crystal & space group & functional & CIELAB lightness L* & CIELAB red-green coordinate a* & CIELAB b* & C* (CIELAB color) \\
\hline
orthorhombic Sc3AlC4 (scandium aluminum carbide) & Immm & r2SCAN & 68 & 4 & -1 & 4 \\
orthorhombic intermetallic TaCuGa & Amm2 & r2SCAN & 77 & 3 & 4 & 5 \\
orthorhombic intermetallic ScMg5Ag6 & Immm & r2SCAN & 89 & -1 & 0.00 & 1 \\
monoclinic La6N2Se3S & C2/m & r2SCAN & 39 & 12 & -19 & 22 \\